amorphous InGaZnO4, In atom (bonded to 6 O; 3.33 Å from the defect) at interstitial H (charge +1; as a hydroxyl; nearest metals In at 2.6 Å, In at 2.6 Å, In at 2.8 Å, Ga at 3.3 Å and In at 3.3 Å); HSE06 on r2SCAN geometries (remark: such values missed their lab check, which had only other elements; a learned potential made the glass); ¹¹⁵In quadrupole coupling C_Q (eQV_zz/h) -216 MHz
amorphous oxide with a metal composition of In:Ga:Zn = 5:1:3, In atom (bonded to 5 O; 3.85 Å from the defect) at an O vacancy holding one H (charge +1; as H on metal; the missing O was bonded to 3 In and 1 Zn; nearest metals In at 2.0 Å, In at 2.4 Å, In at 2.5 Å, Zn at 2.9 Å and In at 3.4 Å); r²SCAN (remark: such values missed their lab check, which had only other elements; a learned potential made the glass; the structure isn't a minimum in HSE06); ¹¹⁵In quadrupole coupling C_Q (eQV_zz/h) 254 MHz; EFG tensor asymmetry 0.38
amorphous oxide with a metal composition of In:Ga:Zn = 3:1:1, In atom (bonded to 5 O at 2.05 to 2.31 Å) (the higher in coupling of 2 such), defect-free, quenched sample 2; LAK on r2SCAN geometries (remark: such values missed their lab check, which had only other elements; a learned potential made the glass); ¹¹⁵In quadrupole coupling C_Q (eQV_zz/h) -160 MHz
amorphous oxide with a metal composition of In:Ga:Zn = 4:2:3, In atom (bonded to 6 O; 3.75 Å from the defect) at interstitial H (charge -1; as a hydroxyl; nearest metals Ga at 2.4 Å, Zn at 2.6 Å, Zn at 2.8 Å, In at 2.9 Å and Ga at 3.0 Å); HSE06 on r2SCAN geometries (remark: such values missed their lab check, which had only other elements; a learned potential made the glass; metals trap two of the electrons, and in HSE06 such forms are almost never as stable as charge +1); ¹¹⁵In quadrupole coupling C_Q (eQV_zz/h) 161 MHz
amorphous In-Ga mixed oxide with a molar In-to-Ga ratio of 1:1, In atom (bonded to 5 O; 3.42 Å from the defect) at an O vacancy (charge +2; the missing O was bonded to 1 In and 2 Ga; nearest metals Ga at 1.9 Å, In at 2.5 Å, Ga at 2.7 Å, In at 3.4 Å and Ga at 3.5 Å); r²SCAN (remark: such values missed their lab check, which had only other elements; a learned potential made the glass; includes a lasting rearrangement of the glass); ¹¹⁵In quadrupole coupling C_Q (eQV_zz/h) 338 MHz; EFG tensor asymmetry 0.36
amorphous oxide with a metal composition of In:Ga:Zn = 3:1:2, In atom (bonded to 6 O; 3.74 Å from the defect) at an O vacancy (charge 0; the missing O was bonded to 1 In, 2 Ga and 1 Zn; nearest metals In at 1.7 Å, Ga at 2.0 Å, Zn at 2.1 Å, Ga at 2.2 Å and In at 3.7 Å); HSE06 on r2SCAN geometries (remark: such values missed their lab check, which had only other elements; a learned potential made the glass; it may ionize in a larger cell; the sign means little, as η is near 1); ¹¹⁵In quadrupole coupling C_Q (eQV_zz/h) 119 MHz
amorphous In-Zn mixed oxide with a molar In-to-Zn ratio of 1:2, In atom (bonded to 6 O; 3.82 Å from the defect) at interstitial H (charge -1; as a hydroxyl; nearest metals Zn at 2.4 Å, Zn at 2.5 Å, In at 2.6 Å, In at 2.6 Å and In at 2.8 Å); r²SCAN (remark: such values missed their lab check, which had only other elements; a learned potential made the glass; it may ionize in a larger cell; metals trap two of the electrons, and in HSE06 such forms are almost never as stable as charge +1; includes a lasting rearrangement of the glass); ¹¹⁵In quadrupole coupling C_Q (eQV_zz/h) 297 MHz; EFG tensor asymmetry 0.87
amorphous In2O3, In atom (bonded to 5 O; 3.28 Å from the defect) at an O vacancy holding one H (charge -1; as H on metal; the missing O was bonded to 3 In; nearest metals In at 2.1 Å, In at 2.4 Å, In at 2.5 Å, In at 3.2 Å and In at 3.6 Å); r²SCAN (remark: such values missed their lab check, which had only other elements; a learned potential made the glass; it may ionize in a larger cell; metals trap two of the electrons, and in HSE06 such forms are almost never as stable as charge +1; includes a lasting rearrangement of the glass); ¹¹⁵In quadrupole coupling C_Q (eQV_zz/h) -135 MHz; EFG tensor asymmetry 0.82